Simulation summary

Task: estimate the r²SCAN result for Cu at the bcc W Σ9 (114)[1-10] symmetric tilt GB (lowest-energy interstitial site, one solute atom per 0.85 nm²) (remark: this method missed its lab check).
Answer: segregation energy from a substitutional site in bulk W (negative if bound) -0.96 eV